compound, space group, expt., method, formation energy per atom [eV per atom]
tetragonal GeTe₂, I4₁/acd, -, r2SCAN, -0.03
orthorhombic ZnPt₄Si₃, Pmn2₁, -, PBEsol, -0.71
InBi, P-6m2, -, r2SCAN+rVV10, 0.05
Co3AlO6, R3, -, r2SCAN, -1.80
Zr2(BO4)(AsO4), I-4m2, -, r2SCAN, -2.73
cubic SnCu₅, F4̄3m, -, r2SCAN, 0.09
cubic NbBiBaKO₆, F4̄3m, -, r2SCAN, -2.34
orthorhombic Cu₂Ba₃O₅, Cmcm, -, r2SCAN+U, -2.09
KGa5SnP6, P3m1, -, HSE06, -0.46
cubic ZnIr₂Ti₃O, Fd3̄m, -, r2SCAN, -1.35
monoclinic Ga₂Zn₂O₅, Cm, -, r2SCAN, -1.82
orthorhombic SnLaNaTe₃, Imm2, -, r2SCAN+rVV10, -1.17
orthorhombic AgNO₃, -, formation enthalpy = -124.4 kJ/mol (298 K), HSE06+D3, -0.24
Be3TeSe2, Imm2, -, r2SCAN+rVV10, -0.75
rhombohedral SnTiO₃, R3m, -, r2SCAN, -2.44
cubic SiO₂, Ia3̄d, "SiO2 (alpha, P3121): formation enthalpy = -910.94 kJ/mol (298 K)", PBEsol, -2.84
Cu2GaAlSe4, I-4, -, r2SCAN, -0.66
cubic C, Fd3̄m, formation enthalpy = 1.9 kJ/mol (diamond), r2SCAN, 0.11
SiP, P63/mmc, SiP (Cmc21): formation enthalpy = -15 kcal/mol, r2SCAN+rVV10, -0.17
MgZrFe4, F-43m, -, r2SCAN, -0.04
orthorhombic MoInScO₆, Pbcn, -, r2SCANh, -2.50
rhombohedral Pd₂Li, R3̄m, -, rev-vdW-DF2, -0.27
Ir5Si3, Pbam, -, r2SCAN, -0.53
MgSc3CrZr3N8, Pmmm, -, r2SCAN, -1.82
Au3Si4P4H, R3m, -, PBEsol, -0.13
rhombohedral La₂TeI₂, R3̄m, -, r2SCAN+rVV10, -1.73
trigonal Al₇Re₄Ge, P3₂12, -, r2SCAN, -0.31
rhombohedral WTaNa₂O₆, R32, -, r2SCAN, -2.58
Cs2ICl5, P21/m, -, r2SCAN, -1.28
hexagonal TaCrN₂, P6₃/mmc, -, PBEsol, -0.94
orthorhombic Ga₂YN₃, Cmc2₁, -, r2SCAN, -0.98
orthorhombic ZnPrRbS₃, Cmcm, -, r2SCAN+rVV10, -1.71